Computed values

## InS (space group R3m)
r2SCAN+D3(BJ) results
density: 4.623 g/cm³
mean distance to the nearest neighbour: 2.521 Å
lattice constant a: 3.870 Å
lattice constant c: 24.40 Å
mean distance from the S site to its 3 nearest neighbours: 2.521 Å
experiment: InS (Pnnm): density 5.18 g/cm³